* cubic In2O3 (Ia-3) doped with 1.9×10²¹ cm⁻³ Se (6.25% of the In sites), r2SCAN cell dimensions of the dopant-free crystal, periodic neutral dopants on 6-coordinate sites with O ligands, local point group 1, spin-orbit effects excluded: LAK on r2SCAN geometries (remark: not checked against measurements; another form is close in energy, and other methods may prefer it) calculated mean energy of the lowest impurity band in the gap above the valence band edge 0.08 eV, calculated minimum energy of the lowest impurity band in the band gap, measured from the valence band maximum 0.04 eV, calculated lowest in-gap IB top above the VBM 0.14 eV, electron filling of the lowest impurity band in the bandgap 100 %, share on Se of the lowest impurity band in the gap 0.0 %, weight on Se neighbor sites of the lowest-lying impurity band in the gap 34 %